DFT results

tetragonal TbSF (P4/nmm, no. 129) by r²SCAN => B/G ratio 1.87, compressional wave velocity 5.31 km s⁻¹, transverse wave speed cT 2.97 km s⁻¹, Debye sound velocity vD 3.31 km s⁻¹, Debye temperature 388 K, amorphous limit of the lattice thermal conductivity 0.97 W m⁻¹ K⁻¹